{"compound": "Sc2Co3Ir3B4", "space_group": "Cmmm, orthorhombic", "method": "PBEsol", "remark": "doubtful: the cell and its end members may not have kept one structure", "energy of mixing from ScIr3B2 and ScCo3B2 in the P6/mmm structure [meV/atom]": 6.709}